DFT results

At the PBEsol level, Y2O2Te in I4/mmm (at 2.5 GPa) (remark: without LO-TO splitting) shows a highest phonon wavenumber at q = 0 (without LO–TO splitting) of 531 cm⁻¹.

According to WC, orthorhombic BaSr2S3 in Immm, No. 71 has a calculated bandgap of 1.67 eV.

At the MS2 level, ZrSi in Fm-3m shows a density of states within about 0.2 eV of the Fermi energy of 0.236 states/eV per atom and a mean carrier speed at the Fermi energy of 4.529 10⁵ m/s.

At the SCAN+rVV10 level, rhombohedral Mg7Se2Te5 in R3m, No. 160 (sheared by +5.4% between the [11-20] and [0001] axes) shows a calculated minimum direct band gap of 2.316 eV.

At the vdW-DF3-opt1 level, trigonal AuI (aurous iodide) in P-3m1, No. 164 shows a wavenumber of the lowest-lying optical phonon at the Brillouin zone centre (negative if imaginary) of -48.77 cm⁻¹.

At the PET-OMat-S (machine-learned potential) level, tetragonal Mn2As (dimanganese arsenide) in P4/nmm, No. 129 (fixed Mn2Sb cell) shows a wavenumber of the lowest-lying optical phonon at the Brillouin zone centre (negative if imaginary) of 73.67 cm⁻¹.

At the GW (G0W0@r²SCAN) level, ZnO in P63mc (+1% biaxial strain in the (11-20) plane) shows a calculated bandgap of 2.17 eV. In experiments on unstrained ZnO (hexagonal), the band gap is 3.3 eV (298 K, direct, approximate).

According to r2SCAN, Pt3Al in Pm-3m (-0.8% biaxial strain in the (110) plane) has a cell volume per atom of 14.6 Å3/atom.